DFT results

PBEsol on HSE06 geometries predicts that cobalt incorporated on the lanthanum sublattice in hexagonal La<sub>2</sub>O<sub>3</sub> (charge +2, spin 3, about Cs symmetry, nucleus: La with 7 O at 2.32 to 2.77 Å, 3.39 Å from the atom with the most spin) (remark: hardly checked against measurements for such a metal; a lower, rearranged state exists; not a gapped ground state in this method; the isotropic part lacks core polarization) has an isotropic ¹³⁹La hyperfine coupling a of 7.20 MHz and an axial ¹³⁹La hyperfine coupling b (A∥ = a + 2b) of 2.09 MHz.